Task: estimate the HSE06 on r2SCAN geometries result for the monoclinic β polymorph of Ga2O3 (C2/m) with Ga-site V doping (site fraction 8.33%, dopant density 3.2×10²¹/cm³) (periodic array of neutral dopants, site beside 6 O, at the undoped r2SCAN lattice, no spin-orbit coupling) (remark: not checked against measurements).
Answer: calculated band center of the lowest spin-majority impurity band in the band gap, measured from the valence band maximum 1.41 eV, calculated bottom of the lowest in-gap impurity band (majority spin) above the VBM 1.33 eV, calculated top of the lowest majority-spin impurity band in the gap above the valence band edge 1.47 eV, occupation of the lowest majority-spin impurity-derived band between the VBM and CBM 100 %, V site-projected fraction of the lowest majority-channel impurity band in the gap 83 % and vanadium-neighbour weight of the lowest majority-spin impurity band in the gap 10 %

Task: estimate the HSE06 on r2SCAN geometries result for hexagonal ZnO (P63mc) with Mo substituting for 6.25% of the Zn atoms (2.6×10²¹ cm⁻³) (periodic array of neutral dopants, at the undoped r2SCAN lattice, site symmetry m, no spin-orbit coupling) (remark: not checked against measurements; another form is close in energy, and other methods may prefer it).
Answer: calculated band center of the lowest spin-majority impurity band in the band gap, measured from the valence band maximum 1.33 eV, calculated bottom of the lowest in-gap impurity band (majority spin) above the VBM 1.20 eV, calculated top of the lowest majority-spin impurity band in the gap above the valence band edge 1.47 eV, occupation of the lowest majority-spin impurity-derived band between the VBM and CBM 100 %, Mo site-projected fraction of the lowest majority-channel impurity band in the gap 74 % and molybdenum-neighbour weight of the lowest majority-spin impurity band in the gap 17 %